First-principles data

| compound | method | remark | result |
|---|---|---|---|
| a single F adatom on W(211) | transition-state theory on PBEsol | the same calculation in r2SCAN+rVV10 missed its lab check on barriers | rate per path of hopping in the easiest direction (25 °C) 3.6e+07 s⁻¹; rate per path of hopping in the easiest direction (100 °C) 4.1e+08 s⁻¹; rate per path of hopping in the easiest direction (250 °C) 6.7e+09 s⁻¹; rate per path of hopping in the easiest direction (400 °C) 3.1e+10 s⁻¹ |
| isolated Mn adatom on monolayer WSe2 under 3% biaxial tensile strain | transition-state theory on HSE06//r²SCAN+rVV10 with r²SCAN+rVV10's prefactor | the same calculation in r2SCAN+rVV10 missed its lab check on barriers | rate per path of hopping in the easiest direction (25 °C) 3.1e+08 s⁻¹; rate per path of hopping in the easiest direction (100 °C) 2e+09 s⁻¹; rate per path of hopping in the easiest direction (250 °C) 1.8e+10 s⁻¹; rate per path of hopping in the easiest direction (400 °C) 5.9e+10 s⁻¹ |
| individual H atom on the (110) surface of Ir | transition-state theory on r²SCAN+rVV10 with PBEsol's prefactor | this method missed its lab check on barriers; the program warned about an electronic state; the slab's magnetism may be an artefact | rate per path of hopping in the easiest direction (25 °C) 1.1e+11 s⁻¹; rate per path of hopping in the easiest direction (100 °C) 3.2e+11 s⁻¹ |
| single adatom of Co on Mo(110) with one quarter of its top-layer sites taken by Ta | transition-state theory on PBEsol with r²SCAN+rVV10's prefactor | not checked against measurements; functionals disagree on its spin; the added element's arrangement is assumed | rate per path of hopping in the easiest direction (25 °C) 1.5 s⁻¹; rate per path of hopping in the easiest direction (100 °C) 430 s⁻¹; rate per path of hopping in the easiest direction (250 °C) 270000 s⁻¹; rate per path of hopping in the easiest direction (400 °C) 9.5e+06 s⁻¹ |